Calculated properties

bare anatase TiO2(101), Si atom (bonded to N and 3 C) of intact adsorbed SiMe3(NMe2), coverage 0.86 per nm² | r²SCAN+rVV10 | bond length Si-N 1.82 Å | shortest bond length Si-C 1.86 Å | longest bond length Si-C 1.88 Å | height above the adsorbate-free surface's top heavy atom 2.6 Å